DFT results

Task: estimate the Boltzmann equation in r2SCAN+rVV10 result for MoB2S4 (R3m, #160) (temperature: 400, grain: 100).
Answer: isotropic average of the lattice thermal conductivity tensor at 400 K (Boltzmann transport, r2SCAN meta-GGA) 62.67 W/mK, κ_lat along the lowest-conductivity axis (T = 400 K, BTE, r²SCAN) 2.20 W/mK, lattice thermal conductivity anisotropy ratio κ_max/κ_min at 400 K (BTE, r2SCAN) 42.28, average phonon linewidth-to-frequency ratio at 400 K from the Boltzmann transport equation with r2SCAN 0.40 %, ratio of coherence conductivity κ_c to total lattice thermal conductivity κ_L at 400 K (BTE with the r2SCAN functional) 0.00 % and direction-averaged κ_L (r2SCAN, phonon BTE, 400 K, grain size 100 nm) 30.40 W/mK